Calculated properties

hexagonal InN [P6$_{3}$mc], substitutional Al on the In site at the (10-10) IDB*, charge state 0 by r²SCAN -> Q$_{Bader}$(Al), site nearest the fault plane 2.48 e, nearest-neighbour distance of Al at the site closest to the fault plane 1.933 angstrom, Bader charge of Al far from the fault 2.48 e, nearest-neighbor distance of Al far from the fault 1.935 angstrom, ΔV$_{rel}$ at a site remote from the fault plane -12.4 Å^3
bare NiAl(110), surface Al atom (bonded to 6 Ni and 4 Al, and to F of the adsorbate; 0.1 Å above the adsorbate-free surface's top heavy atom) beside reacted WF6 (split into F5W (on Al and Ni) and F (on Al)), coverage 1.08 per nm² by r²SCAN on r²SCAN+rVV10 geometries (remark: other products may be lower) -> ground-state Bader charge of Al 1.81 e, Bader charge of Al with the core hole (hole charge included) 0.46 e
sapphire (Al$_{2}$O$_{3}$), carbon-on-oxygen substitution, charge state -2 by r²SCAN -> Q_Al (Bader, single atom at r = 2.6 Å from the defect centre) 2.46 e, Q_O (Bader, single atom at r = 3.0 Å from the defect centre) -1.65 e, Q_O (Bader, single atom at r = 3.3 Å from the defect centre) -1.68 e, Q_O (Bader, single atom at r = 3.4 Å from the defect centre) -1.65 e, Q_O (Bader, single atom at r = 3.5 Å from the defect centre) -1.64 e, Q_Al (Bader, single atom at r = 3.5 Å from the defect centre) 2.48 e
an extra Al atom in amorphous Y2Si2O7, charge +1, mean over cells' lowest sites by r²SCAN (remark: a learned potential made the glass) -> Bader charge of Al 2.58 e, spin moment of the whole cell (N↑ − N↓) 0 μ_B
aluminum in place of an tungsten atom in amorphous Ta$_{40}$W$_{35}$Si$_{25}$, averaged over the different sites by r²SCAN (remark: a learned potential made the glass) -> Bader charge of Al 1.27 e, Bader region volume of the Al atom 8.6 Å^3, μ(Al) 0.0 μ_B, separation of the aluminum atom from its closest neighbor 2.49 angstrom
cubic Cu [Fm-3m], substitutional aluminum impurity, supercell, N$_{sites}$ = 108 by r²SCAN -> Bader charge on Al 1.76 e, minimum Al-Cu distance 2.54 angstrom, off-center displacement of Al 0.00 angstrom, nearest-neighbour coordination of aluminum 12, relaxation volume 2.5 Å^3, isotropic elastic dipole P$_{iso}$ 2.5 eV
amorphous InGaZnO$_{4}$ bearing 6.9 OH groups per square nanometer, Al atom (in CH3Al; bonded to C, and to 3 O of the surface) of the adsorbed product of the step O-H* + O-AlMe2* → (O)2AlMe* + CH4 (earlier: AlMe3 monomer binds at O-H and loses Me as CH4), surface concentration Γ = 0.86 nm⁻² by r²SCAN on r²SCAN+rVV10 geometries (remark: one small patch, and a learned potential made the glass; the surface is metastable, as it has a lower form; the product may have lower forms) -> ground-state Bader charge of Al 2.40 e, Bader charge of Al with the core hole (hole charge included) 2.71 e, gain in QTAIM electron population of the adsorbate due to the core hole (exaggerates the charge transfer) 0.39
pristine aluminum (111) substrate, surface Al atom (bonded to 7 Al, and to O of the adsorbate; 0.3 Å above the adsorbate-free surface's top heavy atom) beside intact adsorbed MoO2Cl2, surface concentration Γ = 0.91 nm⁻² by r²SCAN on r²SCAN+rVV10 geometries (remark: partly dissociated, with a bond stretched by over 18%; at best metastable, as a reacted form is lower) -> ground-state Bader charge of Al 1.03 e, Bader charge of Al with the core hole (hole charge included) -0.24 e
bare RuAl(110), surface Al atom (bonded to 6 Ru and 2 Al, and to F of the adsorbate; 0.2 Å above the adsorbate-free surface's top heavy atom; one of 2 alike) beside intact adsorbed SiF4, coverage 1.00 per nm² by r²SCAN on r²SCAN+rVV10 geometries (remark: partly dissociated, with a bond stretched by over 18%; at best metastable, as a reacted form is lower) -> ground-state Bader charge of Al 1.96 e, Bader charge of Al with the core hole (hole charge included) 0.73 e
pristine AlN(10-10), surface Al atom (bonded to 3 N, and to O of the adsorbate; level with the adsorbate-free surface's top heavy atom; Al-N 1.80 to 1.90 Å, Al-adsorbate O 1.86 Å) beside reacted acetic acid (split into C2H3O2 (on Al) and H (on N)), surface concentration Γ = 1.08 nm⁻² by r²SCAN on r²SCAN+rVV10 geometries (remark: other products may be lower) -> ground-state Bader charge of Al 2.42 e, Bader charge of Al with the core hole (hole charge included) 2.75 e
F-terminated amorphous SiO$_{2}$ (4.1 F nm⁻²), Al atom (in CH3AlCl; bonded to C and Cl, and to 2 O of the surface) of reacted AlMe2Cl (split into CH3AlCl (on O) and CH3 (on Si)), surface concentration Γ = 0.69 nm⁻² by r²SCAN on r²SCAN+rVV10 geometries (remark: one small patch, and a learned potential made the glass; the surface is metastable, as it has a lower form; other products may be lower) -> ground-state Bader charge of Al 2.38 e, Bader charge of Al with the core hole (hole charge included) 2.61 e, gain in QTAIM electron population of the adsorbate due to the core hole (exaggerates the charge transfer) 0.24
trigonal Nb$_{2}$N [P-31m], vacancy-mediated aluminum diffusion, on the Nb sublattice, in a pair with one Nb vacancy by r²SCAN -> QTAIM (Bader) net atomic charge of Al at the saddle point 1.34 e, local magnetic moment on Al in the transition state 0.0 μ_B, relaxation volume ΔV$_{rel}$ at the transition state -4.6 Å^3, nearest aluminum-nitrogen distance at the transition state 2.04 angstrom, nearest aluminum-niobium distance at the transition state 2.65 angstrom